We ran transition-state theory on r²SCAN+rVV10 on the reaction O-H* + TiBr4 → O-TiBr3* + HBr on a-SiO2 slab with 4.1 surface OH per nm² (1.45 nm² slab cell, gas phase at 10 Pa) (remark: not checked against measurements; one patch of a glass that a learned potential made; the slab has a lower form) and found that its Ea,des of the gaseous product at 250 °C (Arrhenius) is 0.27 eV, its log10(A_des / s⁻¹) for the gaseous product at 250 °C is 15.1 and its decadic logarithm of the rate constant for release of the gaseous product from the surface in s⁻¹ at 250 °C is 12.6.

We ran transition-state theory on optB88-vdW//r²SCAN+rVV10 on the reaction O-H* + MoOCl4 → O-MoOCl3* + HCl on a-Al2O3 slab with 7.2 surface OH per nm² (1.11 nm² slab cell, gas phase at 10 Pa) (remark: not checked against measurements; one patch of a glass that a learned potential made; other bonds change too; the slab has a lower form) and found that its Ea,des of the gaseous product at 250 °C (Arrhenius) is 0.45 eV and its decadic logarithm of the rate constant for release of the gaseous product from the surface in s⁻¹ at 250 °C is 10.1.

We ran transition-state theory on ωB97M-V//r²SCAN+rVV10 on the reaction [C5H7O2]* + TiCl4 → Cl* + [C5H7O2]TiCl3 at a full inhibitor layer of acetylacetone (enol) (bound by Hacac + NH2* → C5H7O2* + NH3; 3.4 per nm²) on amorphous Si3N4 with 4.3 NH2 and 4.3 NH per nm² (1.16 nm² cell, gas at 10 Pa) (remark: not checked against measurements; its edge-sharing tetrahedra may be unusually reactive; one patch of a glass that a learned potential made; the slab has a lower form; with estimated vibrations) and found that its Ea,des of the gaseous product at 250 °C (Arrhenius) is 0.95 eV and its decadic logarithm of the rate constant for release of the gaseous product from the surface in s⁻¹ at 250 °C is 10.2.